Calculations on LaScTaNbO8 (space group I-4) with DFT-PBE (remark: doubtful) yield a hole conductivity effective mass (directional harmonic mean) of 1.789 m_e.
With DFT-PBEsol, we obtain for half-Heusler TiNiSi a hole conductivity effective mass (directional harmonic mean) of 1.120 m_e.
Calculations on Ge₃STe₂ (space group Cm) with AM05 yield a hole conductivity effective mass (directional harmonic mean) of 0.070 m_e.
With DFT-PBEsol, we obtain for SrPbHfZrO6 (space group R3m) a hole conductivity effective mass (directional harmonic mean) of 1.530 m_e.
Calculations on ZnPS₃ (space group C2/m) with PBEsol+D3 yield a hole conductivity effective mass (directional harmonic mean) of 0.630 m_e.
Calculations on InGaAl₂O₆ (space group P1) with DFT-r2SCAN (remark: doubtful) yield a hole conductivity effective mass (directional harmonic mean) of 4.889 m_e.
With optB86b-vdW, we obtain for InAl₄GaN₆ (space group Cm) a hole conductivity effective mass (directional harmonic mean) of 0.903 m_e.
Calculations on In₂AlGaS₆ (space group R3) with SCAN yield a hole conductivity effective mass (directional harmonic mean) of 0.673 m_e.
Calculations on MgZnCd₄Te₆ (space group Cm) with DFT-PBEsol yield a hole conductivity effective mass (directional harmonic mean) of 0.190 m_e and a MgCd₂Te₃–ZnCd₂Te₃ mixing energy (Imm2 endmembers as reference) of 1.557 meV/atom.
Calculations on a sheet of Sn4S7Se (space group Cm) (1 layer) with PBE+D3(BJ) yield a hole conductivity effective mass (directional harmonic mean) of 0.438 m_e.
Calculations on an isolated sheet of 2H-MoTe₂ (space group P6₃/mmc) (2 ML) with DFT-PBEsol (remark: doubtful) yield a hole conductivity effective mass (directional harmonic mean) of 6.438 m_e.
Calculations on RbKH₂In₂B₂P₄O₁₈ (space group P1) with DFT-PBE (remark: doubtful) yield a hole conductivity effective mass (directional harmonic mean) of 5.091 m_e.
With DFT-PBEsol, we obtain for Sc₃Ga₂AlN₆ (space group Cm) a hole conductivity effective mass (directional harmonic mean) of 0.770 m_e.
Calculations on KNa2Nb3O9 (space group P3m1) with DFT-PBE (remark: doubtful) yield a hole conductivity effective mass (directional harmonic mean) of 1.671 m_e.
Calculations on a sheet of Mg4H2O5 (space group P-3m1) (1 layer) with DFT (LDA) yield a hole conductivity effective mass (directional harmonic mean) of 0.747 m_e.
With DFT-r2SCAN, we obtain for SnGeS₂ (space group Pmc2₁) a hole conductivity effective mass (directional harmonic mean) of 0.603 m_e.